Computed values

With r2SCAN, we obtain for orthorhombic Ag2CsCl3 (Cmcm, No. 63) a ρ of 4.082 g cm⁻³, a mean distance to the closest neighbouring atom of 2.734 Å, a lattice parameter a of 9.922 Å, a lattice constant b of 13.05 Å, a unit cell dimension c of 5.716 Å and an average Ag-site bond length (6 nearest neighbors) of 2.706 Å.

Calculations on Sb2GeO5 (Imm2) with PBE+D3(BJ) yield a ρ of 5.162 g cm⁻³, a mean distance to the closest neighbouring atom of 1.929 Å, a lattice parameter a of 3.378 Å, a lattice constant b of 4.923 Å, a unit cell dimension c of 15.32 Å and an average Ge-site bond length (3 nearest neighbors) of 1.701 Å.

Calculations on monoclinic Zn3MgS4 (Pm, No. 6) (ordering with Pm symmetry, 33% of pairs unlike) with PBEsol yield a ρ of 3.612 g cm⁻³, a mean distance to the closest neighbouring atom of 2.332 Å, a lattice parameter a of 6.274 Å, a lattice constant b of 3.834 Å, a unit cell dimension c of 13.33 Å and a β (conventional cell) of 90.03 degrees.

Calculations on GaScN2 (C2/m) with PBE yield a ρ of 5.511 g cm⁻³, a mean distance to the closest neighbouring atom of 2.155 Å, a lattice parameter a of 10.33 Å, a lattice constant b of 3.120 Å, a unit cell dimension c of 5.400 Å and a β (conventional cell) of 98.90 degrees.

With PBEsol, we obtain for rock-salt titanium(III) nitride (uniaxial [001] strain of -1%) a ρ of 5.561 g cm⁻³, a mean distance to the closest neighbouring atom of 2.082 Å, a minimum distance from Ti to its nearest neighbors of 2.082 Å, a longest center-to-vertex distance in the Ti coordination polyhedron of 2.106 Å and an average transverse strain of 0.156 %. Experimentally, unstrained TiN (cubic, Fm-3m) has a density of 5.4 g/cm³ (293 K).

With PBE, we obtain for orthorhombic WHfO5 (Pmn2_1, No. 31) a ρ of 7.196 g cm⁻³, a mean distance to the closest neighbouring atom of 1.899 Å, a lattice parameter a of 3.851 Å, a lattice constant b of 3.958 Å, a unit cell dimension c of 13.39 Å and an average Hf-site bond length (first coordination sphere) of 1.990 Å.

With r2SCAN, we obtain for trigonal ZrSiC2 (P3m1, No. 156) a ρ of 4.467 g cm⁻³, a mean distance to the closest neighbouring atom of 1.990 Å, a lattice parameter a of 3.311 Å and an average Zr-site bond length (4 nearest neighbors) of 2.147 Å.

With PBEsol, we obtain for rhombohedral ZnAg (R-3m, No. 166) a ρ of 9.350 g cm⁻³, a mean distance to the closest neighbouring atom of 2.746 Å, a lattice parameter a of 2.840 Å, a unit cell dimension c of 13.22 Å and an average Ag-site bond length (12 nearest neighbors) of 2.793 Å.

Calculations on Au4Al5Zn3 (P-42m) with PBE yield a ρ of 8.265 g cm⁻³, a mean distance to the closest neighbouring atom of 2.615 Å, a lattice parameter a of 6.124 Å, a unit cell dimension c of 5.994 Å and an average Zn-site bond length (first coordination sphere) of 2.797 Å.

With PBE, we obtain for 15R-ZnS (R3m) a ρ of 4.011 g cm⁻³, a mean distance to the closest neighbouring atom of 2.357 Å, a lattice parameter a of 3.848 Å, a unit cell dimension c of 47.20 Å and a minimum pair distance r_min around Zn sites of 2.356 Å. In the lab, ZnS (R3m) shows a = 3.82, c = 46.8 Å (15R, hexagonal axes). In the lab, ZnS (wurtzite, P63mc) shows a density of 4 g/cm³ (293 to 298 K).

Calculations on monoclinic Al3P2As (Cm, No. 8) with PBEsol yield a ρ of 2.841 g cm⁻³, a mean distance to the closest neighbouring atom of 2.381 Å, a lattice parameter a of 6.781 Å, a lattice constant b of 11.74 Å, a unit cell dimension c of 6.781 Å and a β (conventional cell) of 109.5 degrees.

Calculations on monoclinic Re4Se5S3 (Cm, No. 8) with r²SCAN+D3(BJ) yield a ρ of 8.689 g cm⁻³, a mean distance to the closest neighbouring atom of 2.428 Å, a lattice parameter a of 11.32 Å, a lattice constant b of 6.534 Å, a unit cell dimension c of 7.434 Å and a β (conventional cell) of 120.8 degrees.

Calculations on tetragonal NbZrHf2O8 (I-42m, No. 121) with PBEsol yield a ρ of 8.569 g cm⁻³, a mean distance to the closest neighbouring atom of 2.034 Å, a lattice parameter a of 5.033 Å, a unit cell dimension c of 10.24 Å and an average Nb-site bond length (4 nearest neighbors) of 1.989 Å.

With PBEsol, we obtain for cubic Nb (columbium) (Fm-3m, No. 225) a ρ of 8.545 g cm⁻³, a mean distance to the closest neighbouring atom of 2.945 Å, a lattice parameter a of 4.164 Å and a minimum pair distance r_min around Nb sites of 2.945 Å. Experiment gives Nb (cubic, Im-3m) a density of 8.57 g/cm³ (298 K).

With r2SCAN, we obtain for orthorhombic AlSb (aluminium antimonide) (Cmcm, No. 63) a ρ of 4.948 g cm⁻³, a mean distance to the closest neighbouring atom of 2.744 Å, a lattice parameter a of 5.470 Å, a lattice constant b of 6.847 Å, a unit cell dimension c of 5.331 Å and a minimum pair distance r_min around Al sites of 2.744 Å. Measurements on AlSb (zincblende, F-43m) find a density of 4.22 g/cm³.

With PBEsol, we obtain for trigonal In2AsSb (P3m1, No. 156) a ρ of 5.642 g cm⁻³, a mean distance to the closest neighbouring atom of 2.693 Å, a lattice parameter a of 4.460 Å, a unit cell dimension c of 21.85 Å and an average In-site bond length (4 nearest neighbors) of 2.733 Å.